First-principles data

Q: What does r2SCAN meta-GGA give for neutral Vac_In in ZrIn6 in Fm-3m, cubic (28-site supercell)?
A: The average outward movement of the atoms coordinating the defect site is -0.073 angstrom and the largest atomic shift in the host crystal is 0.140 angstrom.

Task: estimate the GGA-PBEsol result for a neutral Cl-on-Mn antisite in Tl2MnCl2Br4 in I4/mmm (36-atom cell, from the pure elements) (remark: doubtful: the cell's symmetry or starting geometry may have kept it from a lower structure).
Answer: defect formation energy 5.72 eV

Task: estimate the r2SCAN meta-GGA result for a magnesium cyanamide(11-20) slab in R-3m, rhombohedral (9.8 Å thick).
Answer: specific surface energy 0.79 J m⁻²

Task: estimate the vdW-DF2 result for Mn3Al10 in P6_3/mmc, hexagonal (remark: doubtful: it includes the strain energy of another functional's geometry).
Answer: formation energy from the elements -0.25 eV atom⁻¹

Q: What does PET-MAD-S 1.6 (machine-learned potential) give for neutral Ga_i in Ga4NP2As in P3m1, trigonal (relative to the pure elements, supercell of 32 atoms)?
A: The defect formation energy is 1.00 eV.

Task: estimate the r2SCAN meta-GGA result for NiFe3Co3 in Fmm2, orthorhombic.
Answer: density of states within about 0.4 eV of the Fermi energy 0.620 states/eV per atom, near-EF spin polarization -57.60 % and maximum local spin moment 2.909 μB

Q: What does HSE06 hybrid DFT give for a K3Sb2(110) slab in C2/c, monoclinic (19.3 Å thick)?
A: The E_vac − EF is 2.07 eV.

Task: estimate the HSE06 hybrid DFT result for an Ag2CuSnSe4(100) slab in I-4, tetragonal (8.8 Å thick).
Answer: E_vac − EF 5.42 eV

Q: What does HSE06 hybrid DFT give for a (010)-oriented film of BaIr2Sn2 (about 12 Å thick, orientation given in the ordered crystal's axes, with silicon in place of the outermost tin)?
A: The E_vac − EF is 3.85 eV.

Q: What does HSE06 hybrid DFT give for a Ti5VGa6(001) slab in Immm, orthorhombic (11.7 Å thick)?
A: The E_vac − EF is 4.11 eV.

Q: What does LDA+U give for nickel metavanadate in Amm2, orthorhombic?
A: The maximum local spin moment is 1.725 μB.

Task: estimate the HSE06 hybrid DFT result for Hf3ZrNi4Ga2BiSb in C2, monoclinic.
Answer: theoretical electronic band gap 0.60 eV